With HSE06-D3(BJ)//r2SCAN+rVV10, we obtain for the reaction Si-H* + SiMe3(NMe2) → Si-SiMe3* + HNMe2 (ligand exchange on a hydrogen-ended surface) on Si(100)-(2×1)-H with singly H-terminated dimer atoms (A = 1.18 nm² per surface cell) (remark: not checked against measurements) an adsorption energy before reaction (negative if bound) of -0.56 eV, an overall reaction energy, from separated reactants to separated products of -0.16 eV, a reaction energy from separated reactants to adsorbed products, before desorption of -0.49 eV and a desorption energy of the gaseous product of 0.33 eV.
Calculations on the etch step (*O)SiF3 + PF5(g) → *OPF4 + SiF4(g) (PF5 breaking the last Si-O back bond; once the site has reacted with 2 HF) on amorphous SiO2 with 4.1 OH per nm² (at the Si that starts bonded to F at 1.56, F at 1.57, F at 1.57 and O at 1.60 Å, whose 1.60 Å bond breaks, 1.45 nm² cell) with HSE06-D3(BJ)//r2SCAN+rVV10 with a ωB97M-V cluster correction (remark: not checked against measurements; one patch of a glass that a learned potential made; one site of one small amorphous model; the surface is metastable, as it has a lower form) yield a reactant adsorption energy (negative if bound) of -0.35 eV, an energy of the separated products relative to the separated reactants of 0.07 eV and a reaction energy from separated reactants to adsorbed products of -0.17 eV.